Calculated properties

Mobile holes (h⁺) in elemental selenium (Se) (#20) was studied in HSE06 + spin-orbit coupling, where its S at carrier concentration 1e+18 cm⁻³ and T = 600 K equals 704 μV K⁻¹, its S at carrier concentration 1e+19 cm⁻³ and T = 600 K equals 507 μV K⁻¹, its S at carrier concentration 1e+20 cm⁻³ and T = 600 K equals 319 μV K⁻¹ and its S at carrier concentration 1e+21 cm⁻³ and T = 600 K equals 160 μV K⁻¹.